Zr at the Σ9 symmetric tilt grain boundary with [1-10] tilt axis and (114) habit plane in fcc Cu, substituting for Cu 3.2 Å from the boundary plane, one solute atom per 1.08 nm² by DFT-r2SCAN (remark: this method missed its lab check) → solute segregation energy, referenced to a substitutional site in bulk Cu (negative values favour segregation) 0.00 eV